Calculated properties

- NbAlN2 [R-3m]: r²SCAN near-Fermi-level density of states (DOS, window half-width ≈ 0.2 eV) 0.218 states/eV per atom
- NiPtSi2, slab model of the (110) surface, about 9 Å thick, with Co for the outermost Ni: PBE near-Fermi-level density of states (DOS, window half-width ≈ 0.2 eV) 0.424 states/eV per atom